At the HSE06 level, a neutral W vacancy (V$_\text{W}$) in Nb$_{5}$W$_{2}$ (space group I4/mmm) (35-atom cell) shows a DOS near E$_{F}$ (about ±0.4 eV) of 0.906 states/eV per atom.

According to GGA-PBEsol, CaLa$_{5}$S$_{8}$ (space group I-4) has a DOS near E$_{F}$ (about ±0.4 eV) of 0.526 states/eV per atom.

At the r²SCAN+rVV10 level, Bi on the Se site (Bi$_\text{Se}$) (site 7 of 7) in TaSn$_{3}$SSe$_{7}$ (space group Pm) (14.3% Bi) (remark: doubtful: the average over energy may be far from the value at the Fermi level itself, and can even change the other way) shows a DOS near E$_{F}$ (about ±0.4 eV) of 0.224 states/eV per atom.

At the LDA level, Zr$_{4}$SnSe$_{5}$Te$_{5}$ (space group P3m1) shows a DOS near E$_{F}$ (about ±0.4 eV) of 0.268 states/eV per atom.